Calculations on the vacancy-vacancy pair (v_{Hf}–v_{O}) in ordered Hf0.5Zr0.5O2 (No. 7) (polar orthorhombic phase, Hf and Zr in alternate (001) planes, charge -1, spin 1/2, on the O site with 2 Hf and 1 Zr at a mean 2.11 Å, about C1 symmetry, nucleus: O with 2 Hf at 2.06 to 2.13 Å, 1 O at 2.22 Å and 1 Zr at 2.23 Å, 2.22 Å from the atom with the most spin) with HSE (remark: this charge is never the stable one) yield a principal ¹⁷O hyperfine value (smallest in size) of -8.39 MHz, a principal ¹⁷O hyperfine value (middle in size) of -8.82 MHz, a principal ¹⁷O hyperfine value (largest in size) of -153 MHz and a core-polarization part of the isotropic ¹⁷O hyperfine coupling of 41.1 MHz.